Calculated properties

rev-vdW-DF2 run on p(2×2)-O on Ru(0001) at a quarter monolayer in hcp hollows, band of the antisymmetric C-H stretch of CH3 bonded to Ru (2 modes per cell) at the reacting site after the step InMe3 → InMe2* + Me*, cell area 1.0 nm² (remark: the product may have lower forms) finished: mean length of the bonds involved in the stretch = 1.105 angstrom
DFT (LDA) run on rutile TiO2 supercell (16 formula units) containing 1 oxygen vacancy and 2 Er substituting for Ti, lowest-energy configuration in the search, zero-stress geometry, symmetry P1, a ≤ b along the parent rutile axes (remark: the same calculation in r2SCAN+rVV10 missed its lab check; the rutile cell can't hold a distortion that may lower it; the cell is polar, so this may be a frozen ferroelectric's response; undoped rutile TiO2 comes out much too soft) finished: frequency of the soft mode polarized along b = 243 cm⁻¹
ωB97M-V//ωB97X-D3(BJ) run on gas-phase protolysis Rh(CH2CHCHCH2)Cp + CH3C(O)OH → Rh(CH2CHCHCH2)(CH3C(O)O) + CpH finished: Eckart tunneling correction factor for the highest transition state at 100 °C = 3.9, Eckart tunneling correction factor for the highest transition state at 200 °C = 2.3, Eckart tunneling correction factor for the highest transition state at 300 °C = 1.8, Eckart tunneling correction factor for the highest transition state at 400 °C = 1.5
r2SCAN ΔSCF on r2SCAN+rVV10 geometries run on clean 4H-SiC (11-20), C atom (bonded to 3 H and Si; one of 3 alike) of intact adsorbed SiMe3Cl, coverage = 0.93/nm2 (remark: not checked against measurements; at best metastable, as a reacted form is lower) finished: ΔBE(C 1s) vs. C bonded to 3 H and 1 Si in Me3SiCl(g) = 0.04 eV, initial-state contribution to the C 1s core-level binding-energy shift relative to C bonded to 3 H and Si in gaseous SiMe3Cl = 1.29 eV, screening part of the carbon 1s chemical shift, ref. C bound to 3 H and Si in gaseous TMCS = -1.25 eV
DD-RSH-CAM run on Al4Sb3As in P-43m, Ru on Al's site, an ordered alloy finished: ZPL (h⁺ capture at q = -1) = 0.98 eV, relaxation energy E_rel (hole capture, initial charge -1) = 0.15 eV, average vibrational quantum for hole capture by a center of charge -1 = 26 meV, lower limit of the Huang-Rhys parameter for hole capture at q = -1 = 6.0, classical barrier for nonradiative hole capture in charge state -1 = 1.10 eV, peak photon energy emitted if hole capture by the -1 charge state is radiative = 0.82 eV
PBEsol ΔSCF on r2SCAN geometries run on tetragonal tin(II) oxide, oxygen vacancy defect complexed with nitrogen replacing oxygen (v_O–N_O), charge -1, atom: Sn with 1 N at 2.15 Å and 2 O at 2.27 to 2.32 Å, 2.2 Å from the defect (remark: such values missed their lab check, which had only other elements) finished: ΔE_B(Sn 3d) relative to the perfect crystal = -0.75 eV
optB88-vdW//rev-vdW-DF2 run on SiH4* dissociating into SiH3* and H* on Ru/Si-terminated RuSi (CsCl type) (110) precovered with 6.2 CO per square nanometre, surface cell area 0.97 nm² (remark: the same calculation in rev-vdW-DF2 missed its lab check on clean surfaces' barriers; it may split as it lands) finished: forward activation barrier from the adsorbed reactant = 0.64 eV
hybrid DFT (HSE06) run on interstitial H close to the interface of HfO2 on the Ga-terminated (001) surface of GaAs, 0.1 Å into the GaAs from interface 2, the lower cation-terminated (001) face of GaAs against HfO2, bonded to 1 O at charge +1, bonded to 1 Ga + 1 Hf at charge -1 (remark: one site in one model; a metastable level; the H stays a proton, with its electrons on the stack's own atoms; this method missed its lab check) finished: (+1/0) charge transition level above the VBM of GaAs = 1.18 eV, distance below the GaAs CBM of the Fermi level at which charge states +1 and 0 have equal formation energy = 0.07 eV, +1/0 CTL referenced to the VBM of amorphous HfO2 = 3.38 eV, trap level (+1/0) below E_C of a-HfO2 = 2.17 eV, (0/-1) charge transition level above the VBM of GaAs = 0.90 eV, distance below the GaAs CBM of the Fermi level at which charge states 0 and -1 have equal formation energy = 0.34 eV
r2SCAN+rVV10 run on AlMeCl2 adsorbed on bare monoclinic HfO2(-111), intact molecule, surface coverage 0.76 nm^-2 finished: deformation energy of the surface = 0.83 eV, E_def(adsorbate) = 0.92 eV, ΔE_int of the deformed adsorbate and slab = -5.19 eV, E_ads,nl (nonlocal dispersion part of the adsorption energy) = -0.42 eV
ωB97M-V/C-PCM//B3LYP-D4 run on HCl + AlCl2(AsH2)(H2O) → AsH3 + AlCl3(H2O) (in water), undissociated species, c = 1 mol/L, pure H2O as implicit solvent only (remark: checked against only a few measurements) finished: free energy of reaction ΔG_r (T = 25 °C) = -104.6 kJ/mol
LAK on r2SCAN geometries run on glassy InGaZnO4, O atom (bonded to 1 In, 2 Ga and 1 Zn; to 2 Ga and 1 Zn without the defect; 2.47 Å from the defect) at an O vacancy with one H 2.2 Å away (charge -1; as H on metal; the missing O was bonded to 1 Ga and 2 Zn; the metals nearest to the vacant site are Zn at 1.6 Å, Ga at 1.7 Å, Zn at 1.7 Å, Zn at 2.7 Å and Zn at 3.3 Å) (remark: such values missed their lab check; a learned potential made the glass; it may ionize in a larger cell; metals trap two of the electrons, and in HSE06 such forms are almost never as stable as charge +1) finished: oxygen-17 quadrupolar coupling C_Q = 4.21 MHz
r2SCAN+rVV10 run on cubic zinc-blende AlN with 12.5% of the cations substituted by In and 12.5% by Gd, zero stress, one Al36In6Gd6N48 special quasirandom structure (SQS) finished: V per cation = 23.63 Å^3